First-principles data

We ran RPBE on rescaled r2SCAN geometries on cleavage along a (100) plane doped with Te at Cu sites in Cu (copper) (space group Fm-3m) (Te areal density 3.92 nm⁻², i.e. 1 per 4 in-plane primitive cells, uncharged cell, interlayer spacing 1.79 Å at the cut) (remark: the same calculation in r2SCAN missed its lab check) and found that its change in relaxed work of separation per Te atom (bulk-to-surface segregation energy, negative if embrittling) is -2.12 eV and its relaxed (W_sep − W_sep,pure)/W_sep,pure is -50.6 %.